Computed values

## RhNiCu4 (#123)
HSE06 results
DOS near EF (about ±0.4 eV): 0.518 states/eV per atom

## Nb3S4 (#176), substitutional Br on the S site (6-fold site), 12.5% Br-doped
AM05 results
DOS near EF (about ±0.4 eV): 0.391 states/eV per atom

## AgCuNiSn (R-3m), neutral Sn vacancy (next to 2 Cu and 6 Ni), 32-atom cell
v2-sregTM results
DOS near EF (about ±0.4 eV): 0.437 states/eV per atom

## CrAu8Ag2 (#2)
HISS results
remark: not the ground state
DOS near EF (about ±0.4 eV): 0.233 states/eV per atom
spin polarization near the Fermi level: 3.82 %
maximum local spin moment: 4.240 μB

## La3CoBi (#166), substitutional In on the Bi site, site fraction 1/7
r²SCAN+SOC results
DOS near EF (about ±0.4 eV): 0.843 states/eV per atom

## Sn2Si5C (#6), substitutional As on the C site, site fraction 1/4
PBEsol results
DOS near EF (about ±0.4 eV): 0.241 states/eV per atom

## 4Hb-TaSe2 (#194), substitutional Y on the Ta site (site 2 of 2), site fraction 1/12
HSE06 results
DOS near EF (about ±0.4 eV): 0.437 states/eV per atom

## Pd2NiAu (#123)
LDA results
DOS near EF (about ±0.4 eV): 1.228 states/eV per atom
spin polarization near the Fermi level: -47.50 %
maximum local spin moment: 0.864 μB

## Pt2In3 (#164)
mBEEF results
DOS near EF (about ±0.4 eV): 0.243 states/eV per atom

## In3Cu2Co2Sb3 (#156)
r²SCAN results
DOS near EF (about ±0.4 eV): 0.435 states/eV per atom

## TiPd2 (#139)
TPSS results
DOS near EF (about ±0.4 eV): 0.632 states/eV per atom

## Rh4CuAl3 (#47), substitutional Co on the Rh site (next to 8 Al and 6 Rh), site fraction 1/16
PBEsol results
DOS near EF (about ±0.4 eV): 0.424 states/eV per atom

## ScTiIr (#157)
HSE06 results
DOS near EF (about ±0.4 eV): 0.744 states/eV per atom

## Mg5Zn (#155), substitutional Al on the Zn site, site fraction 1/8
r²SCAN results
DOS near EF (about ±0.4 eV): 0.318 states/eV per atom

## Al8C3N4 (#166), substitutional Si on the Al site (next to 3 C), 3.12% Si-doped
r²SCAN+rVV10 results
DOS near EF (about ±0.4 eV): 0.041 states/eV per atom

## Sr3Nb4O12 (#204), neutral Nb vacancy, supercell size: 38 atoms
HSEsol results
DOS near EF (about ±0.4 eV): 0.179 states/eV per atom